bare W(110), inhibitor layer of 1-hexene (bound by BuCHCH2 → C6H11* + ½ H2), 1.48 nm² cell, 0.7 molecules per nm² / r2SCAN+rVV10 / fraction of the surface covered by the molecules' van der Waals spheres 0.24 / diameter of the widest opening 8.2 Å / mean height of the molecules' top atoms above the surface 5.3 Å
amorphous HfO₂ with 6.7×10¹⁴ OH/cm², full inhibitor layer of diethyl disulfide (bound by Et2S2 → Et2S2*), 1.19 nm² cell, 0.8 molecules per nm² / r2SCAN+rVV10 (remark: one more molecule would fit; one patch of a glass that a learned potential made; this layer may not form) / fraction of the surface covered by the molecules' van der Waals spheres 0.33 / diameter of the widest opening 7.5 Å / mean height of the molecules' top atoms above the surface 2.8 Å
amorphous Al₂O₃ with 7.2×10¹⁴ OH/cm², inhibitor layer of acetic acid (bound by AcOH + OH* → C2H3O2* + H2O), 1.11 nm² cell, 0.9 molecules per nm² / r2SCAN+rVV10 (remark: one patch of a glass that a learned potential made; the slab has a lower form) / fraction of the surface covered by the molecules' van der Waals spheres 0.16 / diameter of the widest opening 9.4 Å / mean height of the molecules' top atoms above the surface 2.2 Å
a-Si₂N₂O surface with 1.7 NH₂ nm⁻², 3.4 OH nm⁻² and 3.4 NH nm⁻², inhibitor layer of (dimethylamino)trimethylsilane (bound by SiMe3(NMe2) + H* → SiC3H9* + C2H7N), 1.18 nm² cell, 0.8 molecules per nm² / r2SCAN+rVV10 (remark: one patch of a glass that a learned potential made; the slab has a lower form) / fraction of the surface covered by the molecules' van der Waals spheres 0.28 / diameter of the widest opening 8.2 Å / mean height of the molecules' top atoms above the surface 3.3 Å
non-crystalline Si₃N₄ with 4.3 surface NH₂ and 4.3 surface NH per square nanometer, inhibitor layer of ethanethiol (bound by EtSH + NH2* → C2H5S* + NH3), 1.16 nm² cell, 0.9 molecules per nm² / r2SCAN+rVV10 (remark: one patch of a glass that a learned potential made; the slab has a lower form; this layer may not form) / fraction of the surface covered by the molecules' van der Waals spheres 0.21 / diameter of the widest opening 9.6 Å / mean height of the molecules' top atoms above the surface 2.0 Å
bare Ru(0001), inhibitor layer of butyl(dimethylamino)dimethylsilane (bound by SiMe2(nBu)(NMe2) → SiC8H20N* + ½ H2), 1.57 nm² cell, 0.6 molecules per nm² / r2SCAN+rVV10 / fraction of the surface covered by the molecules' van der Waals spheres 0.37 / diameter of the widest opening 7.8 Å / mean height of the molecules' top atoms above the surface 5.4 Å
methylated amorphous SiO2 (a model of SiOCH), with 2.8 Si-CH3 and 1.4 OH per nm², full inhibitor layer of phenol (bound by phenol → C6H5O* + H*, opening a bond of the surface), 1.45 nm² cell, 3.4 molecules per nm² / r2SCAN+rVV10 (remark: one patch of a glass that a learned potential made; the slab may have a lower form; this layer may not form) / fraction of the surface covered by the molecules' van der Waals spheres 0.90 / diameter of the widest opening 1.4 Å / mean height of the molecules' top atoms above the surface 4.0 Å
TiN(111) with a full monolayer of O at the next-layer N lattice sites and 1/3 ML H bonded to O, inhibitor layer of butylphosphonic acid (bound by BuPO3H2 → BuPO3H2*), 1.62 nm² cell, 0.6 molecules per nm² / r2SCAN+rVV10 / fraction of the surface covered by the molecules' van der Waals spheres 0.25 / diameter of the widest opening 8.9 Å / mean height of the molecules' top atoms above the surface 4.7 Å
Si(100)-2×1 fully covered by H–Si–Si–NH₂ dimers with the same orientation along the row, inhibitor layer of aniline (bound by aniline → C6H6N* + H*, opening a bond of the surface), 1.18 nm² cell, 0.8 molecules per nm² / r2SCAN+rVV10 (remark: this layer may not form) / fraction of the surface covered by the molecules' van der Waals spheres 0.24 / diameter of the widest opening 9.0 Å / mean height of the molecules' top atoms above the surface 4.3 Å
clean Mo(110), inhibitor layer of 1,3-diisopropylimidazol-2-ylidene (bound by IiPr → C9H15N2* + ½ H2), 1.54 nm² cell, 0.7 molecules per nm² / r2SCAN+rVV10 / fraction of the surface covered by the molecules' van der Waals spheres 0.36 / diameter of the widest opening 7.0 Å / mean height of the molecules' top atoms above the surface 4.6 Å
a-MoO₃ surface (4.1 OH nm⁻²) representing the native oxide of molybdenum, inhibitor layer of butanal (bound by butanal → C4H8O*), 1.46 nm² cell, 0.7 molecules per nm² / r2SCAN+rVV10 (remark: one patch of a glass that a learned potential made; some protons have moved; this layer may not form) / fraction of the surface covered by the molecules' van der Waals spheres 0.18 / diameter of the widest opening 9.2 Å / mean height of the molecules' top atoms above the surface 4.7 Å
bare CoSi2(111), ending in a Si-Co-Si trilayer, inhibitor layer of butanethiol (bound by BuSH → C4H9S* + H*), 1.10 nm² cell, 0.9 molecules per nm² / r2SCAN+rVV10 / fraction of the surface covered by the molecules' van der Waals spheres 0.33 / diameter of the widest opening 6.3 Å / mean height of the molecules' top atoms above the surface 5.4 Å
amorphous InGaZnO₄ with 6.9×10¹⁴ OH/cm², inhibitor layer of (dimethylamino)trimethylsilane (bound by SiMe3(NMe2) + H* → SiC3H9* + C2H7N), 1.16 nm² cell, 0.9 molecules per nm² / r2SCAN+rVV10 (remark: one patch of a glass that a learned potential made; the slab has a lower form) / fraction of the surface covered by the molecules' van der Waals spheres 0.23 / diameter of the widest opening 9.3 Å / mean height of the molecules' top atoms above the surface 3.2 Å
amorphous Ta₂O₅ with 4.7×10¹⁴ OH/cm², inhibitor layer of 3-hexyne (bound by hexyne + H* → C6H11*), 1.27 nm² cell, 0.8 molecules per nm² / r2SCAN+rVV10 (remark: one patch of a glass that a learned potential made; the slab has a lower form; this layer may not form) / fraction of the surface covered by the molecules' van der Waals spheres 0.29 / diameter of the widest opening 7.2 Å / mean height of the molecules' top atoms above the surface 1.6 Å
monoclinic ZrO₂(-111), hydroxylated (4.5 bridging OH per nm²), inhibitor layer of butanethiol (bound by BuSH + OH* → C4H9S* + H2O), 1.33 nm² cell, 0.8 molecules per nm² / r2SCAN+rVV10 / fraction of the surface covered by the molecules' van der Waals spheres 0.26 / diameter of the widest opening 8.0 Å / mean height of the molecules' top atoms above the surface 3.7 Å
hydroxylated wurtzite ZnO(0001), with 5.6 bridging OH per nm², inhibitor layer of (dimethylamino)trimethylsilane (bound by SiMe3(NMe2) + H* → SiC3H9* + C2H7N), 1.44 nm² cell, 0.7 molecules per nm² / r2SCAN+rVV10 (remark: this layer may not form) / fraction of the surface covered by the molecules' van der Waals spheres 0.22 / diameter of the widest opening 7.7 Å / mean height of the molecules' top atoms above the surface 3.6 Å